When the (110) surface of Al3Sc in Pm-3m (outer planes as cut: Al2/AlSc/Al2/AlSc at depths of 0.0/1.4/2.9/4.3 Å) is calculated with r2SCAN+rVV10//rev-vdW-DF2 (remark: not checked against measurements), the work function is 4.15 eV. We ran HSE06-D3(BJ)//r2SCAN+rVV10 on the reaction PH3(g) → PH2* + H* (dissociative adsorption) at facing atoms of two dimer rows (bare Si and bare Si) on clean (001) surface of silicon with 2×1 periodicity (2.36 nm² supercell) (remark: r2SCAN+rVV10 missed its lab check on barriers; a state with two lone dangling bonds may have a lower, spin-polarized form) and found that its activation barrier (from the adsorbed state) is 0.49 eV, its transition-state energy (relative to the separated reactants) is -0.93 eV and its reverse barrier is 1.23 eV. We ran HSE06 hybrid DFT on an O vacancy (charge +1; the missing O was bonded to 3 Ga; nearest metals Ga at 1.8 Å, Ga at 2.1 Å, Ga at 3.0 Å, Ga at 3.2 Å and Ga at 3.3 Å) in amorphous-phase Ga2O3 (remark: not checked against measurements; a learned potential made the glass) and found that its energy relative to the mean of the two neighbouring charge states (positive if this form is never stable) is 1.20 eV. We ran PBE0-D3(BJ) on the gas-phase reaction SbH2(NMe2) → SbH + HNMe2 (remark: not checked against measurements) and found that its reaction enthalpy at 298 K is 73.0 kJ/mol and its reaction entropy at 298 K and 1 bar is 138 J/(mol K). We ran transition-state theory with Eckart tunneling on r2SCAN-D4//ωB97X-D3(BJ) on the gas-phase protolysis WOF4 + N2H4 → WO(NH2NH)F3 + HF (remark: the same calculation in ωB97M-V missed its lab check on rates) and found that its log10 of the rate constant in cm³ molecule⁻¹ s⁻¹ (100 °C, high-pressure limit) is -14.6, its log10 of the rate constant in cm³ molecule⁻¹ s⁻¹ (200 °C, high-pressure limit) is -14.6, its log10 of the rate constant in cm³ molecule⁻¹ s⁻¹ (300 °C, high-pressure limit) is -14.6 and its log10 of the rate constant in cm³ molecule⁻¹ s⁻¹ (400 °C, high-pressure limit) is -14.6. When one Sc atom on free-standing graphene with a divacancy whose 4 rim atoms each carry one H (at its deepest site) is calculated with r2SCAN+rVV10 (remark: the spin state depends on the k-mesh), the Hirshfeld moment of Sc is 0.00 μB and the net spin moment is 0 μB. When CH3C on Ru(10-15) is calculated with rev-vdW-DF2 (remark: this method missed its lab check), the formation energy (against CH4(g) and H2(g)) is 0.95 eV. When O_i near the a-Al2O3/a-InGa3Zn2O8 interface (0.9 Å into the amorphous InGa3Zn2O8 from interface 2, bonded to 1 Al + 1 Ga + 1 O at charge +2, bonded to 1 Ga + 1 In + 1 Zn at charge -2) is calculated with TASK (remark: one site in one model; a metastable level in HSE06; the glass itself may hold the carrier; includes a wider rearrangement of the stack; the defect moves or rebonds away from this site; not converged with the cell's size; its depth differs with its charge; the same calculation in HSE06 missed its lab check), the transition level above valence band of amorphous InGa3Zn2O8 (0/-1) is 0.44 eV and the transition level above valence band of amorphous InGa3Zn2O8 (-1/-2) is 0.46 eV. We ran r2SCAN+rVV10 on an antimony atom occupying a boron lattice site (SbB) in h-BN and found that its unpaired electrons (charge +2) is 0.0, its unpaired electrons (charge +1) is 1, its unpaired electrons (charge 0) is 0.0, its unpaired electrons (charge -2) is 0.0 and its local moment on the Sb atom (charge +1, in its PAW sphere) is 0.20 μB. When an H atom (of a hydroxyl; nearest O at 0.995 and 1.72 Å; its O has Zn at 1.99 Å (which has 4 O), Zn at 2.01 Å (4 O), Zn at 2.02 Å (4 O)) at interstitial H (charge +1; as a hydroxyl; nearest metals Zn at 2.5 Å, Zn at 2.5 Å, Zn at 2.5 Å, Zn at 2.6 Å and Zn at 2.7 Å) in amorphous In-Zn oxide (In:Zn = 1:3) is calculated with r2SCAN meta-GGA (remark: such values missed their lab check, which had only other elements; a learned potential made the glass), the quadrupole coupling C_Q of ²H is 0.208 MHz and the field-gradient asymmetry η is 0.02. We ran r2SCAN+rVV10//rev-vdW-DF2 on O adlayer on δ-Ni2Si (100) with Ni termination, indexed with b < a < c (supercell area of 1.05 nm²) (remark: not checked against measurements; the surface itself rearranges; may be too high, as it was run without spin) and found that its mean formation energy per adsorbate (7.6 per nm², against O2(g)) is -2.64 eV and its mean formation energy per adsorbate (9.6 per nm², against O2(g)) is -2.59 eV. We ran r2SCAN on HSE06 geometries on the vacancy-nitrogen pair (VSi–NC) in 4H-SiC (4H, charge state -2, S = 1/2, hexagonal C and quasi-cubic Si sites, approximately C1 symmetry) and found that its net spin on all the C atoms is 0.95 electrons, its net spin on all the N atoms is 0.01 electrons and its net spin on all the Si atoms is 0.04 electrons. We ran HSE06 on r2SCAN geometries on an O atom (bonded to 2 In and 1 Zn at 1.91 to 2.10 Å) in amorphous oxide with a metal composition of In:Ga:Zn = 4:1:1 (sample 2, generated by quenching, no defect introduced) (remark: such values missed their lab check; a learned potential made the glass; the sign means little, as η is near 1) and found that its quadrupole coupling C_Q of ¹⁷O is 4.13 MHz. When an F atom (in F3Si; bonded to Si, and to Al of the surface) of reacted SiF4 (split into F3Si (on Al and N) and F (on Al)) on bare AlN (10-10) substrate (areal coverage of 1.08 per square nanometer) is calculated with r2SCAN ΔSCF on r2SCAN+rVV10 geometries (remark: not checked against measurements; other products may be lower), the core-level F 1s binding-energy shift (relative to F bonded to Si in gaseous SiF4) is -1.60 eV, the initial-state part of the F 1s shift (relative to F bonded to Si in gaseous SiF4) is 0.53 eV and the final-state (screening) part of the F 1s shift (relative to F bonded to Si in gaseous SiF4) is -2.13 eV. When anatase TiO2 with 2 Sn for Ti in 8 formula units (one quasi-random cell, stress-free, space group C2/m) is calculated with r2SCAN+rVV10 (remark: not checked against measurements), the mean bond length of Ti is 1.952 Å, the effective coordination number of Ti is 5.9, the mean bond length of Sn is 2.039 Å and the effective coordination number of Sn is 6. We ran HSE06 on r2SCAN+rVV10 geometries on a free-standing (110) film of 3 cation layers cut from zinc blende (F-43m) ZnO (indices based on a 4.5 × 4.5 × 4.5 Å unit cell, bare surfaces) (remark: not checked against measurements; the k-mesh can miss a band edge) and found that its ionisation energy (mean of both faces) is 6.72 eV, its electron affinity (mean of both faces) is 3.69 eV and its computed band gap (counting any surface states) is 3.03 eV.